LiYAuGa [F-43m] by LDA => me* 0.64 mₑ
ScInAlN3 [P-3m1] by PBEsol => me* 0.40 mₑ
GaAlBiSb [Cc] by r²SCAN+rVV10 => me* 0.02 mₑ
silver aluminum telluride [R-3m] by r²SCAN+D3(BJ)-ATM => me* 0.31 mₑ
InAlPSb [Pmc21] by HISS+SOC (remark: doubtful) => me* 0.25 mₑ
BaIn2P2 [P63/mmc] by r2SCAN => me* 0.09 mₑ
YVSe4 [I41/a] by HLE17 => me* 1.62 mₑ
CsBeBr3 [Cmc21] by r2SCAN => me* 0.36 mₑ